Computed values

hexagonal Sb2Te (space group P-3m1), Sn substitutional on Sb (SnSb) (site 1 of 3), 1 in every 24 substituted by SOGGA => electronic density of states near the Fermi level (within about 0.4 eV) 0.203 states/eV per atom
Li3RhH4 (space group Cmcm), neutral H vacancy (site 2 of 2), 48-atom cell by DFT (LDA) => total magnetic moment per cell 0.998 μ_B, largest on-site spin moment 0.309 μ_B
LaAlB2O6 (space group R-3), S substituting for O, 2.38% S by DSH => calculated widest band gap in the vicinity of the Fermi level 7.588 eV, calculated energy separation between the highest filled and lowest empty states 7.588 eV
cubic Pt1 Sb1 Tm1 (space group F-43m) by LDA+U => average volume per atom 22.6 Å^3/atom
A15 V3Au (space group Pm-3n), Mg substitutional on Au (Mg_Au), 1 in every 8 substituted by MACE-MPA-0 (machine-learned potential) => substitution energy E_sub 1.44 eV
tetragonal Pt1 Ru1 (space group P4/mmm) by vdW-DF3-opt1 => average volume per atom 14.3 Å^3/atom
rhombohedral Al1 Bi1 Cd2 O6 (space group R3) by DD-r²SCANH => calculated energy separation between the highest filled and lowest empty states 2.820 eV
(010) monoclinic Br2 Cs1 F1 Sn1 surface (space group P21/m), 10.9 Å thick layer by DFT-HSE06 => VBM depth below vacuum 5.48 eV
tetragonal Al2 Nb1 Rh1 Ru2 (space group P4mm), Ni substitutional on Ru (NiRu) (8-fold site), 1 in every 8 substituted by DFT-r2SCAN => a 3.014 angstrom, lattice parameter c 9.268 angstrom, ⟨d_NN⟩ (dopant site, 8-fold coordination) 2.576 angstrom, ΔV/V (per-atom volumes) -1.200 %
rhombohedral Sb1 Se3 Si1 (space group R-3), sheet, 1L nanosheet by r²SCAN+D3(BJ) => E_vac − E_CBM 4.13 eV
Zr3CuAl3Ge2 (space group P-62m), neutral Al vacancy, 27-atom cell by DFT-r2SCAN => electronic density of states near the Fermi level (within about 0.4 eV) 0.475 states/eV per atom
monoclinic Al1 As3 In3 Sb1 (space group Pm), neutral As-on-Al antisite defect (AsAl), 32-atom simulation cell by DFT-HSE06 => calculated widest band gap in the vicinity of the Fermi level 0.837 eV, calculated energy separation between the highest filled and lowest empty states 0.837 eV
monoclinic La5 S2 Se2 Tl1 (space group Cm) by SOGGA => ΔH_f -1.72 eV atom⁻¹
triclinic Cu1 Ga1 Mn1 S3 (space group P1), neutral missing S atom (VS) (next to 1 Cu, 1 Ga and 2 Mn), 36-atom simulation cell by DD-RSH-CAM => calculated widest band gap in the vicinity of the Fermi level 1.778 eV, calculated energy separation between the highest filled and lowest empty states 1.778 eV, total magnetic moment per cell 0.000 μ_B, largest on-site spin moment 4.521 μ_B
Nb2GaC MAX phase (space group P63/mmc), (11-20) surface, 6.2 Å film by DFT-r2SCAN (remark: doubtful) => electronic density of states near the Fermi level (within about 0.2 eV) 0.569 states/eV per atom
YSc6GaN8 (space group Pmm2), neutral Y-on-Sc antisite (site 5 of 6), 32-atom cell, from the pure elements by WC (remark: doubtful: it includes the strain energy of another functional's geometry) => defect formation energy 1.08 eV